DFT results

| Compound | Functional | Remark | Length of the breaking Sc-C bond in the transition state [Å] | Forming C-H bond distance at the TS [Å] | Magnitude of the TS imaginary frequency with the slab atoms held fixed [cm⁻¹] | net charge on the adsorbate at the saddle point (Bader partitioning) [e] | ΔE_ZPE‡ for the forward reaction [eV] |
|---|---|---|---|---|---|---|---|
| Sc(C₂H₅)Br₂* + H* -> ScBr₂* + C₂H₆* on Al/Sc-terminated Al₃Sc (111) | rev-vdW-DF2 | the saddle is only one stage's, and another may be higher; DFT didn't follow the whole path | 2.32 | 1.64 | 835 | -0.70 | -0.02 |